Computed values

* Li5Ag5Sc6In4O20 (C2/m), (2 0 3) surface: DFT-r2SCAN (remark: may be polar) surface energy γ 1.07 J m-2
* Ni2B (I4/mcm), (2 1 1) surface: the study of adsorption in HSE06+D4 (starting from r2SCAN's structures) ΔE_H* (HSE06+D4) -0.74 eV, E_ads of CO (HSE06+D4) -2.06 eV, ΔΔE_ads(H − CO) with the D4-corrected HSE06 hybrid functional 1.32 eV
* Rb3Ti8O8N4 (R32): DFT-r2SCAN density 4.79 g/cm3, energy relative to competing phases 42 meV per atom, E_coh 6.03 eV per atom, density of states at the Fermi level 0.30 per eV per atom
* CaNi4Sn (F-43m), (1 0 0) surface: DFT-r2SCAN (remark: on (100), N next to Ca and Ni, H to Ni) dissociation barrier of adsorbed NH3 (r2SCAN) 0.73 eV, ETS(NH3 dissociation, r²SCAN) -0.14 eV, r2SCAN dissociative adsorption energy of NH3 (adjacent fragments) -1.05 eV